Simulation summary

Compound  Symmetry  Method  Density of states N(E) averaged over approximately E<sub>F</sub> ± 0.2 eV [states/eV per atom]
CaCu<sub>2</sub>Si<sub>2</sub>  I4/mmm, tetragonal  WC  0.304